Cs₃Ag₂PbF₉ (P-3m1, trigonal); r2SCAN; shortest Ag–F bond length 2.25 angstrom; shortest Pb–F bond length 2.29 angstrom; shortest Cs–F bond length 3.10 angstrom
GaTeBr (Cmc2₁, orthorhombic); r2SCAN+rVV10; shortest Ga–Br bond length 2.33 angstrom; shortest Ga–Te bond length 2.63 angstrom
FrAgF₅ (Immm, orthorhombic); r2SCAN; shortest Ag–F bond length 1.91 angstrom; shortest Fr–F bond length 3.29 angstrom
LiCmMo₂O₈ (I-4, tetragonal); r2SCAN; shortest Mo–O bond length 1.78 angstrom; closest curium–oxygen separation 2.42 angstrom; shortest Li–O bond length 2.42 angstrom
C₅H₃CdN₅O₂ (P2₁/c, monoclinic); r2SCAN+rVV10; shortest C–H bond length 1.08 angstrom; N–N nearest-neighbor distance 1.15 angstrom; shortest C–O bond length 1.25 angstrom; shortest C–N bond length 1.33 angstrom; shortest Cd–N bond length 2.24 angstrom
C₁₁H₁₁AgN₂O₃S (P-1, triclinic); r2SCAN+rVV10; shortest C–H bond length 1.08 angstrom; shortest C–N bond length 1.33 angstrom; C–C nearest-neighbor distance 1.39 angstrom; shortest O–S bond length 1.46 angstrom; shortest Ag–N bond length 2.16 angstrom
CsPb₂VI₈ (P-1, triclinic); r2SCAN+U+rVV10; shortest V–I bond length 2.78 angstrom; shortest Pb–I bond length 3.07 angstrom; shortest Cs–I bond length 3.80 angstrom
Pt₇InSb₂ (I4/mmm, tetragonal); r2SCAN; shortest Pt–Sb bond length 2.68 angstrom; shortest Pt–In bond length 2.82 angstrom
Li₆CoBr₈ (Fm-3m, cubic); r2SCAN+U; shortest Co–Br bond length 2.62 angstrom; shortest Li–Br bond length 2.73 angstrom
CaMn₂PuO₆ (Cm, monoclinic); r2SCAN+U; shortest Mn–O bond length 1.95 angstrom; shortest Pu–O bond length 2.28 angstrom; shortest Ca–O bond length 2.32 angstrom
Ca₆Co₃RhO₁₂ (P-1, triclinic); r2SCAN+U; shortest Co–O bond length 1.92 angstrom; shortest Rh–O bond length 1.94 angstrom; shortest Ca–O bond length 2.32 angstrom
La3Fe2B2N3 (I4/mmm); r2SCAN; shortest B–N bond length 1.44 angstrom; shortest Fe–B bond length 2.27 angstrom; shortest La–N bond length 2.58 angstrom
Ca₂ScGaTe₅ (Cmc2₁, orthorhombic); r2SCAN+rVV10; shortest Ga–Te bond length 2.55 angstrom; shortest Sc–Te bond length 2.88 angstrom; shortest Ca–Te bond length 3.18 angstrom
Ce₂CoGa₉Ge₂ (P4/nmm, tetragonal); r2SCAN; shortest Co–Ga bond length 2.45 angstrom; shortest Ga–Ge bond length 2.45 angstrom; Ga–Ga nearest-neighbor distance 2.54 angstrom; shortest Ce–Ge bond length 2.98 angstrom
Sc₂RhZn (Pmma, orthorhombic); r2SCAN; shortest Sc–Rh bond length 2.75 angstrom; shortest Sc–Zn bond length 2.84 angstrom
ScMo3 (Immm); r2SCAN; Mo–Mo nearest-neighbor distance 2.67 angstrom; shortest Sc–Mo bond length 2.80 angstrom
Ba₂CaAlSi₂ (Ibam, orthorhombic); r2SCAN; shortest Al–Si bond length 2.63 angstrom; shortest Ca–Si bond length 2.97 angstrom; shortest Ba–Si bond length 3.29 angstrom
Rh2AuZn3 (P4/mmm); r2SCAN; shortest Rh–Zn bond length 2.56 angstrom; shortest Au–Zn bond length 2.72 angstrom
YZnAl₂ (Cmcm, orthorhombic); r2SCAN; Al–Al nearest-neighbor distance 2.62 angstrom; shortest Zn–Al bond length 2.67 angstrom; shortest Y–Zn bond length 3.02 angstrom
AgCuVO₄ (Pnma, orthorhombic); r2SCAN+U; shortest V–O bond length 1.68 angstrom; shortest Cu–O bond length 1.93 angstrom; shortest Ag–O bond length 2.29 angstrom
BiCuMg₃₀O₃₂ (P4/mmm, tetragonal); r2SCAN; shortest Mg–O bond length 1.98 angstrom; shortest Cu–O bond length 2.22 angstrom; shortest Bi–O bond length 2.26 angstrom
Rb₂CeYSe₄ (P2/m, monoclinic); r2SCAN+rVV10; shortest Y–Se bond length 2.89 angstrom; shortest Ce–Se bond length 2.98 angstrom; shortest Rb–Se bond length 3.39 angstrom
TlMn₂S₄ (P2/m, monoclinic); r2SCAN; shortest Mn–S bond length 2.37 angstrom; shortest Tl–S bond length 3.17 angstrom
ZnGa9Al2 (P4/mmm); r2SCAN; shortest Zn–Al bond length 2.68 angstrom; Ga–Ga nearest-neighbor distance 2.69 angstrom